compound  system  theory  result
rock salt Al0.75Sc0.25N with C on 2.08% of the anion sites and O on 2.08% of the anion sites  stress-free, Al36Sc12CN46O SQS supercell, one configuration  r2SCAN+rVV10  mean Bader charge on Al atoms 2.53 e; mean Bader charge on Sc atoms 1.89 e; mean Bader charge on N atoms -2.38 e; mean Bader charge on C atoms -2.67 e; mean Bader charge on O atoms -1.62 e
planar-constrained hexagonal h-AlN with 4.17% of the cations replaced by Sr and 4.17% by Ge  stress-free, Al44Sr2Ge2N48 SQS supercell, one configuration  r2SCAN+rVV10  mean Bader charge on Al atoms 2.52 e; mean Bader charge on Sr atoms 1.35 e; mean Bader charge on Ge atoms 2.10 e; mean Bader charge on N atoms -2.45 e
NaCl-type Al0.75Sc0.25N with calcium substituting for 2.08% of the cations and oxygen for 2.08% of the anions  stress-free, Al35Sc12CaN47O SQS supercell, one configuration  r2SCAN+rVV10  mean Bader charge on Al atoms 2.53 e; mean Bader charge on Sc atoms 1.90 e; mean Bader charge on Ca atoms 1.38 e; mean Bader charge on N atoms -2.36 e; mean Bader charge on O atoms -1.55 e
monoclinic (P21/c) HfO2 with Al on 6.25% of the cation sites and H on 3.12% of the anion sites  stress-free, one quasi-random Hf30Al2O62H2 cell  r2SCAN+rVV10  mean Bader charge on Al atoms 2.59 e; mean Bader charge on Hf atoms 2.71 e; mean Bader charge on O atoms -1.38 e; mean Bader charge on H atoms -0.61 e
P21/c monoclinic phase of Hf0.25Zr0.75O2 with Al dopants at 6.25% of cation sites and charge-neutralizing O vacancies at 1.56% of sites  stress-free, Zr23Hf7Al2O63 SQS supercell, one configuration  r2SCAN+rVV10  mean Bader charge on Al atoms 2.59 e; mean Bader charge on Zr atoms 2.68 e; mean Bader charge on Hf atoms 2.72 e; mean Bader charge on O atoms -1.36 e
layered hexagonal Al0.75Sc0.25N, held flat, with Zr substituted on 6.25% of cation sites and 2.08% of cation sites left vacant for charge compensation  pinned to the wurtzite polymorph's (0001) surface mesh, biaxial in-plane strain of +3%, cation disorder from a single Al32Sc12Zr3N48 SQS  r2SCAN+rVV10  mean Bader charge on Al atoms 2.51 e; mean Bader charge on Sc atoms 1.88 e; mean Bader charge on Zr atoms 2.31 e; mean Bader charge on N atoms -2.29 e